Calculated properties

| formula | case | theory | remark | result |
|---|---|---|---|---|
| amorphous In-Ga-Zn oxide (In:Ga:Zn = 1:1:2) | O atom (neighbours Ga at 1.80 Å (which has 4 O), Zn at 1.87 Å (4 O), In at 2.14 Å (6 O)), defect-free, quenched sample 4 | r2SCAN meta-GGA | not checked against measurements; a learned potential made the glass | initial-state chemical shift of the O 1s binding energy from its mean in the defect-free film 0.10 eV |
| amorphous oxide of In and Ga in the atomic ratio 1:1 | O atom (bonded to 1 In and 2 Ga; to 2 In and 1 Ga without the defect; 3.04 Å from the defect) at an O vacancy (charge +2; the missing O was bonded to 1 In and 2 Ga; nearest metals Ga at 1.9 Å, In at 2.5 Å, Ga at 2.7 Å, In at 3.4 Å and Ga at 3.5 Å) | r2SCAN meta-GGA | not checked against measurements; a learned potential made the glass; includes a lasting rearrangement of the glass; without the cell's charged background, about 0.2 eV higher per unit of positive charge; with the core hole its sign may differ | initial-state chemical shift of the O 1s binding energy from its mean in the defect-free film 0.21 eV; O 1s BE shift (initial state only, same atom, defective minus pristine) 0.36 eV |
| amorphous In-Ga-Zn-O (In:Ga:Zn = 1:2:1) | O atom (bonded to 1 In, 1 Ga and 1 Zn; 3.53 Å from the defect) at an O vacancy holding two H (charge +2; as one H on metal and a hydroxyl; the missing O was bonded to 1 In, 2 Ga and 1 Zn; nearest metals Zn at 1.8 Å, In at 2.0 Å, Ga at 2.4 Å, Ga at 2.8 Å and Ga at 3.2 Å) | r2SCAN meta-GGA | not checked against measurements; a learned potential made the glass; includes a lasting rearrangement of the glass; without the cell's charged background, about 0.2 eV higher per unit of positive charge; with the core hole its sign may differ | initial-state chemical shift of the O 1s binding energy from its mean in the defect-free film -0.19 eV; O 1s BE shift (initial state only, same atom, defective minus pristine) -0.01 eV |
| amorphous In-Ga-Zn-O (In:Ga:Zn = 10:1:1) | O atom (bonded to 2 In, 1 Ga and 1 Zn; 3.81 Å from the defect) at interstitial H (charge -1; as a hydroxyl; nearest metals Zn at 2.5 Å, In at 2.6 Å, In at 2.7 Å, In at 3.4 Å and In at 3.6 Å) | r2SCAN meta-GGA | not checked against measurements; a learned potential made the glass; it may ionize in a larger cell; metals trap two of the electrons, and in HSE06 such forms are almost never as stable as charge +1; includes a lasting rearrangement of the glass; without the cell's charged background, about 0.2 eV higher per unit of positive charge; with the core hole its sign may differ | initial-state chemical shift of the O 1s binding energy from its mean in the defect-free film 0.35 eV; O 1s BE shift (initial state only, same atom, defective minus pristine) 0.10 eV |
| amorphous InGaZnO4 | O atom (bonded to 1 In and 2 Ga; 3.11 Å from the defect) at interstitial H (charge -1; as H on metal; nearest metals Ga at 1.6 Å, Zn at 2.9 Å, Ga at 3.2 Å, In at 3.2 Å and Ga at 3.3 Å) | r2SCAN meta-GGA | not checked against measurements; a learned potential made the glass; usually not the lowest form at this charge; without the cell's charged background, about 0.2 eV higher per unit of positive charge; with the core hole its sign may differ | initial-state chemical shift of the O 1s binding energy from its mean in the defect-free film -0.63 eV; O 1s BE shift (initial state only, same atom, defective minus pristine) -0.06 eV |
| amorphous In-Ga-Zn-O (In:Ga:Zn = 3:1:2) | O atom (of a hydroxyl; neighbours In at 2.17 Å (which has 6 O), In at 2.19 Å (5 O); H at 0.981 Å; 0.98 Å from the defect) at interstitial H (charge -1; as a hydroxyl; nearest metals In at 2.6 Å, In at 2.7 Å, In at 3.0 Å, In at 3.0 Å and In at 3.1 Å) | r2SCAN meta-GGA | not checked against measurements; a learned potential made the glass; the structure isn't a minimum in HSE06; it may ionize in a larger cell; metals trap two of the electrons, and in HSE06 such forms are almost never as stable as charge +1; includes a lasting rearrangement of the glass; without the cell's charged background, about 0.2 eV higher per unit of positive charge; with the core hole its sign may differ | initial-state chemical shift of the O 1s binding energy from its mean in the defect-free film 0.47 eV; O 1s BE shift (initial state only, same atom, defective minus pristine) 0.31 eV |
| amorphous In-Ga-Zn-O (In:Ga:Zn = 2:2:1) | O atom (bonded to 3 In; 2.97 Å from the defect) at interstitial H (charge -1; as a hydroxyl; nearest metals Zn at 2.5 Å, In at 2.7 Å, In at 2.8 Å, Ga at 2.9 Å and Zn at 2.9 Å) | r2SCAN meta-GGA | not checked against measurements; a learned potential made the glass; it may ionize in a larger cell; metals trap two of the electrons, and in HSE06 such forms are almost never as stable as charge +1; includes a lasting rearrangement of the glass; without the cell's charged background, about 0.2 eV higher per unit of positive charge; with the core hole its sign may differ | initial-state chemical shift of the O 1s binding energy from its mean in the defect-free film 0.08 eV; O 1s BE shift (initial state only, same atom, defective minus pristine) 0.23 eV |
| amorphous In-Zn oxide (In:Zn = 1:3) | O atom (bonded to 2 In and 2 Zn; 2.75 Å from the defect) at interstitial H (charge +1; as a hydroxyl; nearest metals Zn at 2.1 Å, Zn at 2.4 Å, In at 2.6 Å, In at 2.7 Å and Zn at 2.7 Å) | r2SCAN meta-GGA | not checked against measurements; a learned potential made the glass; includes a lasting rearrangement of the glass; without the cell's charged background, about 0.2 eV higher per unit of positive charge; with the core hole its sign may differ | initial-state chemical shift of the O 1s binding energy from its mean in the defect-free film 0.15 eV; O 1s BE shift (initial state only, same atom, defective minus pristine) 0.24 eV |
| amorphous Ga-Zn oxide (Ga:Zn = 5:1) | O atom (bonded to 3 Ga; 2.98 Å from the defect) at an O vacancy holding one H (charge +1; as H on metal; the missing O was bonded to 3 Ga; nearest metals Ga at 1.8 Å, Ga at 2.2 Å, Ga at 2.4 Å, Ga at 3.3 Å and Ga at 3.5 Å) | r2SCAN meta-GGA | not checked against measurements; a learned potential made the glass; without the cell's charged background, about 0.2 eV higher per unit of positive charge; with the core hole its sign may differ | initial-state chemical shift of the O 1s binding energy from its mean in the defect-free film 0.68 eV; O 1s BE shift (initial state only, same atom, defective minus pristine) 0.01 eV |
| amorphous In-Ga-Zn-O (In:Ga:Zn = 4:1:1) | O atom (bonded to 2 In, 1 Ga and 1 Zn; 2.71 Å from the defect) at an O vacancy holding two H (charge +2; as one H on metal and a hydroxyl; the missing O was bonded to 3 In and 1 Zn; nearest metals Zn at 1.9 Å, In at 2.1 Å, In at 2.2 Å, In at 2.4 Å and In at 3.6 Å) | r2SCAN meta-GGA | not checked against measurements; a learned potential made the glass; without the cell's charged background, about 0.2 eV higher per unit of positive charge; with the core hole its sign may differ | initial-state chemical shift of the O 1s binding energy from its mean in the defect-free film 0.11 eV; O 1s BE shift (initial state only, same atom, defective minus pristine) 0.04 eV |
| amorphous In-Ga-Zn-O (In:Ga:Zn = 2:1:3) | O atom (bonded to 3 In and 1 Zn; 3.10 Å from the defect) at an O vacancy (charge 0; the missing O was bonded to 1 In, 1 Ga and 2 Zn; nearest metals Ga at 1.7 Å, In at 1.9 Å, Zn at 2.0 Å, Zn at 2.6 Å and Ga at 2.8 Å) | r2SCAN meta-GGA | not checked against measurements; a learned potential made the glass; it may ionize in a larger cell; with the core hole its sign may differ | initial-state chemical shift of the O 1s binding energy from its mean in the defect-free film -0.18 eV; O 1s BE shift (initial state only, same atom, defective minus pristine) -0.05 eV |
| amorphous Ga-Zn oxide (Ga:Zn = 2:1) | O atom (bonded to 2 Ga and 1 Zn; 3.13 Å from the defect) at an O vacancy (charge +2; the missing O was bonded to 3 Ga; nearest metals Ga at 2.0 Å, Ga at 2.2 Å, Ga at 2.4 Å, Zn at 3.1 Å and Ga at 3.1 Å) | r2SCAN meta-GGA | not checked against measurements; a learned potential made the glass; without the cell's charged background, about 0.2 eV higher per unit of positive charge; with the core hole its sign may differ | initial-state chemical shift of the O 1s binding energy from its mean in the defect-free film 0.15 eV; O 1s BE shift (initial state only, same atom, defective minus pristine) -0.02 eV |
| amorphous In-Ga-Zn-O (In:Ga:Zn = 4:2:3) | O atom (bonded to 3 In and 1 Zn; 3.44 Å from the defect) at interstitial H (charge -1; as a hydroxyl; nearest metals Zn at 2.6 Å, In at 2.6 Å, In at 2.7 Å, Ga at 2.8 Å and Ga at 3.1 Å) | r2SCAN meta-GGA | not checked against measurements; a learned potential made the glass; it may ionize in a larger cell; metals trap two of the electrons, and in HSE06 such forms are almost never as stable as charge +1; without the cell's charged background, about 0.2 eV higher per unit of positive charge; with the core hole its sign may differ | initial-state chemical shift of the O 1s binding energy from its mean in the defect-free film -0.30 eV; O 1s BE shift (initial state only, same atom, defective minus pristine) 0.03 eV |
| amorphous In-Ga-Zn-O (In:Ga:Zn = 1:3:2) | O atom (neighbours Ga at 1.81 Å (which has 4 O), In at 2.11 Å (5 O), In at 2.34 Å (5 O); 2.06 Å from the defect) at an O vacancy (charge +2; the missing O was bonded to 1 In, 1 Ga and 1 Zn; nearest metals Zn at 1.7 Å, Ga at 2.0 Å, In at 2.3 Å, Ga at 2.6 Å and Ga at 2.8 Å) | r2SCAN meta-GGA | not checked against measurements; a learned potential made the glass; without the cell's charged background, about 0.2 eV higher per unit of positive charge; with the core hole its sign may differ | initial-state chemical shift of the O 1s binding energy from its mean in the defect-free film 0.63 eV; O 1s BE shift (initial state only, same atom, defective minus pristine) 1.17 eV |
| amorphous In-Ga-Zn-O (In:Ga:Zn = 1:4:1) | O atom (bonded to 1 In and 2 Ga; 2.91 Å from the defect) at interstitial H (charge +1; as a hydroxyl; nearest metals Ga at 2.5 Å, In at 2.7 Å, Ga at 2.8 Å, In at 3.1 Å and Ga at 3.2 Å) | r2SCAN meta-GGA | not checked against measurements; a learned potential made the glass; without the cell's charged background, about 0.2 eV higher per unit of positive charge; with the core hole its sign may differ | initial-state chemical shift of the O 1s binding energy from its mean in the defect-free film 0.34 eV; O 1s BE shift (initial state only, same atom, defective minus pristine) 0.08 eV |
| In2O3 with an amorphous structure | O atom (bonded to 3 In; to 4 In without the defect; 2.83 Å from the defect) at an O vacancy (charge +2; the missing O was bonded to 4 In; nearest metals In at 2.2 Å, In at 2.3 Å, In at 2.3 Å, In at 2.7 Å and In at 3.6 Å) | r2SCAN meta-GGA | not checked against measurements; a learned potential made the glass; includes a lasting rearrangement of the glass; without the cell's charged background, about 0.2 eV higher per unit of positive charge; with the core hole its sign may differ | initial-state chemical shift of the O 1s binding energy from its mean in the defect-free film -0.08 eV; O 1s BE shift (initial state only, same atom, defective minus pristine) 0.12 eV |
| amorphous Ga-Zn oxide (Ga:Zn = 1:1) | O atom (bonded to 2 Ga and 1 Zn; 3.51 Å from the defect) at interstitial H (charge -1; as H on metal; nearest metals Ga at 1.6 Å, Ga at 2.2 Å, Ga at 3.0 Å, Zn at 3.1 Å and Zn at 3.3 Å) | r2SCAN meta-GGA | not checked against measurements; a learned potential made the glass; usually not the lowest form at this charge; without the cell's charged background, about 0.2 eV higher per unit of positive charge; with the core hole its sign may differ | initial-state chemical shift of the O 1s binding energy from its mean in the defect-free film -0.37 eV; O 1s BE shift (initial state only, same atom, defective minus pristine) -0.12 eV |
| amorphous oxide of In and Ga in the atomic ratio 1:2 | O atom (bonded to 2 In and 1 Ga; 3.69 Å from the defect) at interstitial H (charge -1; as H on metal; nearest metals Ga at 1.5 Å, Ga at 2.2 Å, Ga at 2.8 Å, Ga at 3.1 Å and Ga at 3.7 Å) | r2SCAN meta-GGA | not checked against measurements; a learned potential made the glass; usually not the lowest form at this charge; includes a lasting rearrangement of the glass; without the cell's charged background, about 0.2 eV higher per unit of positive charge; with the core hole its sign may differ | initial-state chemical shift of the O 1s binding energy from its mean in the defect-free film -0.74 eV; O 1s BE shift (initial state only, same atom, defective minus pristine) -0.15 eV |
| amorphous In-Ga-Zn-O (In:Ga:Zn = 5:1:6) | O atom (neighbours Ga at 1.84 Å (which has 4 O), In at 2.21 Å (6 O), In at 2.36 Å (5 O)), quenched, defect-free, sample ID 3 | r2SCAN meta-GGA | not checked against measurements; a learned potential made the glass | initial-state chemical shift of the O 1s binding energy from its mean in the defect-free film 0.04 eV |
| Ga2O3 with an amorphous structure | O atom (bonded to 3 Ga; 2.46 Å from the defect) at interstitial H (charge -1; as H on metal; nearest metals Ga at 1.5 Å, Ga at 2.3 Å, Ga at 3.0 Å, Ga at 3.4 Å and Ga at 3.5 Å) | r2SCAN meta-GGA | not checked against measurements; a learned potential made the glass; usually not the lowest form at this charge; includes a lasting rearrangement of the glass; without the cell's charged background, about 0.2 eV higher per unit of positive charge; with the core hole its sign may differ | initial-state chemical shift of the O 1s binding energy from its mean in the defect-free film -0.41 eV; O 1s BE shift (initial state only, same atom, defective minus pristine) -0.57 eV |
| amorphous oxide of Ga and Zn in the atomic ratio 1:5 | O atom (bonded to 4 Zn; 3.37 Å from the defect) at an O vacancy holding one H (charge +1; as H on metal; the missing O was bonded to 4 Zn; nearest metals Zn at 1.8 Å, Zn at 1.9 Å, Zn at 1.9 Å, Zn at 2.7 Å and Ga at 3.8 Å) | r2SCAN meta-GGA | not checked against measurements; a learned potential made the glass; without the cell's charged background, about 0.2 eV higher per unit of positive charge; with the core hole its sign may differ | initial-state chemical shift of the O 1s binding energy from its mean in the defect-free film 0.24 eV; O 1s BE shift (initial state only, same atom, defective minus pristine) 0.08 eV |
| amorphous In-Ga-Zn-O (In:Ga:Zn = 3:1:1) | O atom (bonded to 3 In and 1 Zn; 3.23 Å from the defect) at an O vacancy (charge +2; the missing O was bonded to 3 In; nearest metals In at 2.1 Å, In at 2.2 Å, In at 2.3 Å, In at 3.2 Å and In at 3.3 Å) | r2SCAN meta-GGA | not checked against measurements; a learned potential made the glass; without the cell's charged background, about 0.2 eV higher per unit of positive charge; with the core hole its sign may differ | initial-state chemical shift of the O 1s binding energy from its mean in the defect-free film 0.33 eV; O 1s BE shift (initial state only, same atom, defective minus pristine) 0.34 eV |
| amorphous In-Ga-Zn-O (In:Ga:Zn = 1:1:4) | O atom (neighbours Zn at 1.97 Å (which has 3 O), Ga at 1.97 Å (5 O), Zn at 2.03 Å (4 O), In at 2.19 Å (6 O); 2.66 Å from the defect) at an O vacancy holding one H (charge -1; as H on metal; the missing O was bonded to 1 Ga and 2 Zn; nearest metals Zn at 1.6 Å, Zn at 1.7 Å, Zn at 2.1 Å, Zn at 2.2 Å and Zn at 3.3 Å) | r2SCAN meta-GGA | not checked against measurements; a learned potential made the glass; it may ionize in a larger cell; metals trap two of the electrons, and in HSE06 such forms are almost never as stable as charge +1; includes a lasting rearrangement of the glass; without the cell's charged background, about 0.2 eV higher per unit of positive charge; with the core hole its sign may differ | initial-state chemical shift of the O 1s binding energy from its mean in the defect-free film 0.08 eV; O 1s BE shift (initial state only, same atom, defective minus pristine) 0.41 eV |
| amorphous oxide of Ga and Zn in the atomic ratio 1:2 | O atom (bonded to 1 Ga and 2 Zn; 3.32 Å from the defect) at an O vacancy (charge +2; the missing O was bonded to 4 Zn; nearest metals Zn at 2.2 Å, Zn at 2.6 Å, Zn at 3.0 Å, Ga at 3.1 Å and Zn at 3.2 Å) | r2SCAN meta-GGA | not checked against measurements; a learned potential made the glass; without the cell's charged background, about 0.2 eV higher per unit of positive charge; with the core hole its sign may differ | initial-state chemical shift of the O 1s binding energy from its mean in the defect-free film 0.16 eV; O 1s BE shift (initial state only, same atom, defective minus pristine) 0.16 eV |